Calculated properties

Task: estimate the transition-state theory on rev-vdW-DF2//r2SCAN+rVV10 result for the ligand transfer F* + CCl4 → Cl* + CFCl3, which hands Cl to a top Al atom (originally bonded to 4 F and 2 O) on AlOF in the amorphous phase (A = 1.39 nm² per surface cell) (remark: r2SCAN+rVV10 missed its lab check on barriers; a higher saddle may lie on the way; one site of one small amorphous model; the starting site has a lower form; this method's largest rise lies between other states).
Answer: log10 of the rate in s⁻¹ at which a free site reacts over the barrier with the gas at 1 Torr, 150 °C -7.0, log10 of the rate in s⁻¹ at which a free site reacts over the barrier with the gas at 1 Torr, 250 °C -5.4, log10 of the rate in s⁻¹ at which a free site reacts over the barrier with the gas at 1 Torr, 350 °C -4.2, common logarithm of the elementary-step rate constant in s⁻¹ at 150 °C, referenced to the adsorbed state -0.5, common logarithm of the elementary-step rate constant in s⁻¹ at 250 °C, referenced to the adsorbed state 2.0 and common logarithm of the elementary-step rate constant in s⁻¹ at 350 °C, referenced to the adsorbed state 3.6

Q: What does r2SCAN+rVV10//rev-vdW-DF2 give for an adlayer of AlCl on Rh(100) (1.16 nm² cell) (remark: not checked against measurements; lies above a mixture of thinner and denser layers in rev-vdW-DF2)?
A: The average adsorption energy per adsorbate at a coverage of 3.4 nm⁻² (negative if bound) is -4.46 eV, the average adsorption energy per adsorbate at a coverage of 5.2 nm⁻² (negative if bound) is -4.49 eV and the average adsorption energy per adsorbate at a coverage of 12.0 nm⁻² (negative if bound) is -3.82 eV.

Q: What does dielectric-dependent range-separated hybrid r2SCAN give for Ga on Mo's site in free-standing monolayer 2H-MoSe2 (remark: such values missed their lab check)?
A: The (+1/0) donor level above the valence band is 0.30 eV, the (+1/0) donor level below the conduction band is 2.14 eV, the ε(+1/0) − E_vac is -5.69 eV, the (0/-1) acceptor level above the valence band is 1.42 eV, the (0/-1) acceptor level below the conduction band is 1.02 eV and the ε(0/-1) − E_vac is -4.57 eV.

Task: estimate the r2SCAN+rVV10 result for the antipolar Pbca phase of ZrO2 with Be substituted on 3.12% of the cation sites and 1.56% of the O sites vacant for charge compensation (epitaxially strained to the (001) plane of the polar phase at +2% biaxial strain, in its own lowest-energy orientation, single Zr31BeO63 SQS).
Answer: effective coordination number of Be 3.0, mean bond distance of Be to its bonded neighbours 1.564 Å, effective coordination number of Zr 6.7, mean bond distance of Zr to its bonded neighbours 2.157 Å, effective coordination number of O 3.2 and mean bond distance of O to its bonded neighbours 2.125 Å

Q: What does RPBE give for an ordered alloy with Ge on 1 of 16 Cu sites in Cu in Fm-3m (neutral Cu15Ge cell of symmetry Im-3m)?
A: The average cell edge a reduced to the host unit cell is 3.694 Å.

Task: estimate the HSE06 at r2SCAN's lattice result for interstitial H neighboring interstitial H (H_i–H_i) in alpha-tin(II) oxide in P4/nmm (charge +2, C1 symmetry, local vibrational mode: the 3rd highest of 6, a bend or wag of H across its bond to O) (remark: the structure may be metastable in r2SCAN).
Answer: harmonic wavenumber 1031 1/cm

Q: What does r2SCAN give for an O atom (bonded to 2 In, 1 Ga and 1 Zn; 3.91 Å from the defect) at interstitial H (charge -1; as H on metal; nearest metals In at 1.8 Å, In at 2.3 Å, In at 2.7 Å, In at 3.0 Å and Ga at 3.2 Å) in amorphous In-Ga-Zn oxide (In:Ga:Zn = 3:1:1) (remark: such values missed their lab check; a learned potential made the glass; usually not the lowest form at this charge)?
A: The ¹⁷O quadrupolar coupling constant C_Q is 3.11 MHz and the EFG asymmetry parameter η is 0.52.

Task: estimate the r2SCAN on r2SCAN+rVV10 geometries result for a surface Co atom (bonded to 9 Co, and to Cl of the adsorbate; level with the adsorbate-free surface's top heavy atom; one of 11 alike) beside reacted SnCl4 (split into Sn (on Co) and 4 × Cl (on Co)) on bare Co(0001) (coverage 1.19 per nm²) (remark: other products may be lower).
Answer: Bader charge on Co in the ground state 0.16 e, Bader charge of Co with the core hole (hole charge included) 0.03 e, Co atomic spin moment (ground state) 1.88 μB, site-resolved Co spin moment after core-hole creation 0.54 μB and full span of initial-state Co 2p3/2 XPS shifts within the set of like atoms (highest − lowest) 0.07 eV

Q: What does r2SCAN give for an O atom (bonded to 4 In; 3.54 Å from the defect) at an O vacancy holding two H (charge +2; as one H on metal and a hydroxyl; the missing O was bonded to 2 In and 1 Ga; nearest metals Ga at 1.8 Å, In at 2.0 Å, In at 2.3 Å, In at 3.2 Å and In at 3.5 Å) in amorphous In-Ga-Zn-O (In:Ga:Zn = 10:1:1) (remark: not checked against measurements; a learned potential made the glass; without the cell's charged background, about 0.2 eV higher per unit of positive charge; with the core hole its sign may differ)?
A: The initial-state O 1s core-level binding energy shift relative to the O average in the defect-free film is 0.30 eV and the initial-state O 1s core-level binding energy shift relative to the same atom in the defect-free structure is 0.08 eV.

Task: estimate the r2SCAN-D4//ωB97X-D3(BJ) result for the protolysis NiCl2 + (CH3)2NNH2 → Ni(CH3N(CH3)NH)Cl + HCl (gas phase) (remark: the same calculation in ωB97M-V missed its lab check on transition metals' reaction enthalpies; a ground state's spin is unsure).
Answer: enthalpy change from reactants to products at 298 K 28.1 kJ mol⁻¹

Q: What does r2SCAN+rVV10 give for a loss peak (mostly the O-H stretch of OH bonded to Al; the higher in wavenumber of 2 such) in the infrared difference spectrum (after less before, reacting groups only, field normal to the surface, 20 cm-1 line width) of the step Al-O-H* + HfCl4 → Al-O-HfCl3* + HCl (earlier: AlMe3 monomer binds at O-H and loses Me as CH4, then H2O replaces the grafted group's Me with OH, releasing CH4 (twice)) on alpha-cristobalite SiO2 (101) surface carrying 4.9 × 10¹⁴ single silanols/cm² (A_cell = 1.6 nm²) (remark: such values missed their lab check in r2SCAN+rVV10; the product may have lower forms)?
A: The harmonic wavenumber is 3899 1/cm.

Q: What does PBEsol on HSE06 geometries give for F replacing O neighboring Ti replacing Hf (F_O–Ti_Hf) in hafnium zirconate in Pc (polar orthorhombic phase, Hf and Zr in alternate (001) planes, charge -1, spin 1, on the O site with 2 Hf and 1 Zr at a mean 2.11 Å, about C1 symmetry, nucleus: O with 2 Zr at 2.11 to 2.18 Å, 1 Ti at 2.16 Å and 1 Hf at 2.17 Å, 2.16 Å from the atom with the most spin)?
A: The isotropic ¹⁷O hyperfine constant A_iso is 2.45 MHz, the anisotropic ¹⁷O hyperfine coupling constant b (A∥ = a + 2b) is 0.73 MHz, the ¹⁷O C_Q is -0.96 MHz and the N↑ − N↓ in the atom's Voronoi cell is 0.031 electrons.

Q: What does PW6B95-D3(BJ)//ωB97X-D3(BJ) (ωB97X-V for some structures) give for the ligand redistribution RuOF4(g) + Al(C2H5)3(g) → RuO(C2H5)F3(g) + Al(C2H5)2F(g) (remark: not checked against measurements)?
A: The activation enthalpy at 298 K relative to the separated reactants on the singlet surface is -60.4 kJ mol⁻¹.

Q: What does HSE06 on r2SCAN geometries give for a Zn atom (bonded to 4 O; 3.52 Å from the defect) at an O vacancy holding one H (charge +1; as H on metal; the missing O was bonded to 1 Ga and 2 Zn; nearest metals Zn at 1.7 Å, Zn at 1.8 Å, Ga at 2.9 Å, Zn at 3.0 Å and Zn at 3.5 Å) in amorphous Ga-Zn oxide (Ga:Zn = 1:5) (remark: such values missed their lab check; a learned potential made the glass; the sign means little, as η is near 1)?
A: The ⁶⁷Zn quadrupole coupling C_Q (eQV_zz/h) is -17.6 MHz.

Q: What does r2SCAN give for NiGe in Pnma (MnP-type structure, axes b < a < c, in tension along [100], other stresses relaxed)?
A: The volumetric strain at a tensile strain of 26.2% is 2.6 % and the volumetric strain at a tensile strain of 27.5% is 2.3 %.

Task: estimate the r2SCAN result for the 11 non-hydroxyl O atoms (those within 4 Å of the defect) at interstitial H (charge -1; as a hydroxyl; nearest metals Zn at 2.5 Å, In at 2.6 Å, In at 2.7 Å, In at 2.7 Å and In at 2.7 Å) in a-InGaZnO4 model prepared by cooling at 3 K/ps (remark: not checked against measurements; a learned potential made the glass; metals trap two of the electrons, and in HSE06 such forms are almost never as stable as charge +1; includes a lasting rearrangement of the glass; without the cell's charged background, about 0.2 eV higher per unit of positive charge).
Answer: average initial-state O 1s core-level binding energy shift relative to the same atoms in the defect-free structure -0.03 eV

Task: estimate the r2SCAN+rVV10 result for WF6 on a 2×2 InP(100) surface terminated in P dimers, one H per dimer (0.72 intact molecules per nm²).
Answer: deformation energy of the substrate 0.27 eV, adsorbate distortion energy 1.39 eV, interaction energy between the distorted adsorbate and distorted surface -2.27 eV and E_ads,nl (nonlocal dispersion part of the adsorption energy) -0.34 eV

Task: estimate the PBEsol on HSE06 geometries result for Ge replacing Zr neighboring Nb replacing Zr (Ge_Zr–Nb_Zr) in monoclinic zirconium(IV) oxide (charge -2, spin 1/2, about C1 symmetry, nucleus: Ge with 3 O at 1.95 to 2.02 Å, part of the defect, 3.09 Å from the atom with the most spin) (remark: the isotropic part lacks core polarization).
Answer: isotropic ⁷³Ge hyperfine constant 5.03 MHz and anisotropic ⁷³Ge hyperfine coupling constant b (A∥ = a + 2b) -0.29 MHz

Task: estimate the rev-vdW-DF2 result for an ordered monolayer of the carboxylic acid C5H10O2 (R-COOH → RCOO* + H*, R = butyl, H* on a surface anion) on bare β-Ga2O3(010) (1.46 molecules per nm², 1 per cell) (remark: this kind of calculation missed its lab check; such changes were mostly too negative).
Answer: work function shift relative to the uncoated surface, from the vacuum potential step in the absence of band bending -1.38 eV

Task: estimate the r2SCAN result for a Ga vacancy near the interface of SiO2 on the polar faces of Al0.25Ga0.75N (interface 1 (SiO2 against metal-polar (0001) Al0.25Ga0.75N), 3.2 Å into Al0.25Ga0.75N, bonded to 4 N) (remark: one site in one model; shallow levels aren't counted; a broken-symmetry spin state).
Answer: preferred charge state in the p-type limit (Fermi level at the Al0.25Ga0.75N VBM) 1 e and thermodynamically stable charge state at E_F = E_CBM in Al0.25Ga0.75N -3 e

Q: What does PBEsol ΔSCF on r2SCAN+rVV10 geometries give for an N atom (bonded to 2 C and In; accepting an H bond from O; one of 3 alike) of intact adsorbed In(NMe2)3 on hydroxyl-terminated α-Al2O3(0001) at a bridging OH coverage of 15.3 nm⁻² (at a coverage of 0.73/nm²) (remark: not checked against measurements)?
A: The core-level N 1s binding-energy shift (relative to N bonded to 2 C and In in gaseous In(NMe2)3) is -0.93 eV.

Task: estimate the r2SCAN result for an O atom (bonded to 2 Ga and 1 Zn; 3.81 Å from the defect) at interstitial H (charge -1; as H on metal; nearest metals Zn at 1.7 Å, Zn at 1.7 Å, Ga at 2.6 Å, Ga at 3.0 Å and Zn at 3.4 Å) in amorphous ternary oxide containing gallium and zinc in a mole ratio of 1 to 1 (remark: such values missed their lab check; a learned potential made the glass; the structure isn't a minimum in HSE06; usually not the lowest form at this charge).
Answer: ¹⁷O quadrupolar coupling constant C_Q 5.61 MHz and EFG asymmetry parameter η 0.38

Q: What does RPBE//rev-vdW-DF2 give for SiH3Cl* → SiH2Cl* + H* on Si-precovered Co/Si-terminated CoSi(100) (13.7 Si/nm²) (lateral cell area: 1.17 nm²) (remark: the reactant is unbound in this method, so this means little)?
A: The forward activation barrier from the adsorbed reactant is 0.78 eV.

Task: estimate the CCSD(T)//ωB97X-D3(BJ) result for the gas-phase dissociative electron attachment e⁻ + GeCl2(SMe2) → GeCl(SMe2)⁻ (as loosely held pieces) + Cl (remark: not checked against measurements).
Answer: reaction threshold energy from thermochemistry at 0 K 3.18 eV

Task: estimate the ωB97M-V/SMD//B3LYP-D4 with 12 explicit outer waters and a learned potential's vibrations result for the aqueous conversion of [Cu(NO3)3(H2O)3]⁻ (octahedral, doublet, ligand bound by 3 O) to [Cu(NO3)3(H2O)]⁻ (square pyramidal, doublet, ligand bound by 4 O) (balanced by liquid water; ligand, in any protonation state: nitrate) (remark: not checked against measurements; unsure by about 10 kJ/mol).
Answer: Gibbs energy change under standard-state conditions at 25 °C 11.0 kJ mol⁻¹

Task: estimate the r2SCAN on r2SCAN+rVV10 geometries result for the reaction Al-O + HCl → Al-Cl + H-O of one molecule with one Al-O bond in amorphous Al2SiO5 (at one 1.7 Å bond picked for a low transition state and for a low product, with the attacked Al bonded to 4 O, and the leaving O to 2 Al at an angle of 126° to the bond) (remark: the same calculation in r2SCAN+rVV10 missed its lab check on reaction energies; a learned potential made the glass; other bonds change too; the search is unsure in glasses with a metal; the molecule falls apart with no barrier; the attacked bond doesn't fully break).
Answer: product-state energy with the free molecule plus empty glass as the zero of energy (negative = more stable) -0.85 eV

Task: estimate the ωB97M-V/SMD//B3LYP-D4 result for the second saddle point on the hydrolysis pathway of the Si-N bond of Si(NH2)2(OH)-NHSiH3, a Si3N4 cluster model, in water (1 further explicit water, in pure water, associative path; at this point: H transfer).
Answer: Si-N Wiberg bond order (bond to the leaving group) 0.49, IAO partial charge of the central Si 1.77 e and intrinsic atomic orbital (IAO) charge of the departing nitrogen -1.01 e

Task: estimate the r2SCAN result for a Ga atom (bonded to 5 O; 3.22 Å from the defect) at an O vacancy (charge +2; the missing O was bonded to 3 Ga; nearest metals Ga at 1.7 Å, Ga at 2.4 Å, Ga at 2.7 Å, Ga at 2.9 Å and Ga at 3.2 Å) in amorphous ternary oxide containing gallium and zinc in a mole ratio of 5 to 1 (remark: such values missed their lab check; a learned potential made the glass).
Answer: gallium-71 quadrupolar coupling C_Q 15.4 MHz and EFG asymmetry parameter η 0.85

Task: estimate the PBEsol result for GeTe in R3m (polar rhombohedral structure, in shear on (11-20) along [-1101], other stresses relaxed) (remark: not checked against measurements).
Answer: engineering shear strain at peak shear stress 12.2 %

Q: What does PBEsol on r2SCAN geometries give for an added Be atom in a-Ta40W35Si25 (initially placed in the largest voids and relaxed, averaged over sites) (remark: not checked against measurements; a learned potential made the glass; the glass settled further at some sites)?
A: The solution energy relative to bulk Be is -0.14 eV.

Q: What does PBEsol ΔSCF on r2SCAN+rVV10 geometries give for an N atom (in a molecule with no bond to the surface; bonded to 2 C and Ta; one of 3 alike) of intact adsorbed Ta(NtBu)(NEt2)3 on β-Si3N4 (0001) facet functionalized with NH2 at 6.0/nm² and NH at 6.0/nm² (at a coverage of 0.67/nm²) (remark: its lab check passed, but had no case like this)?
A: The N 1s binding energy (referenced to the vacuum level of the adsorbate-free surface, calibrated to one measured line) is 402.18 eV and the nitrogen 1s core-electron binding energy shift (ΔCEBE) from the same level in the substrate is 1.63 eV.

Q: What does PBE0-D3(BJ) on r2SCAN+rVV10 geometries give for the reaction Si-O + NH3 → Si-NH2 + H-O of one molecule with one Si-O bond in glassy TiSi2O6 (at one 1.64 Å bond between the attacked Si (bonded to 4 O) and the leaving O (bonded to 1 Si and 1 Ti, bond angle 140°), selected for its low transition state) (remark: barely checked against measurements; a learned potential made the glass; probably about 0.2 eV too low, to judge by coupled cluster on molecules; the search is unsure in glasses with a metal)?
A: The reaction barrier measured from the free molecule and the empty glass is -0.18 eV.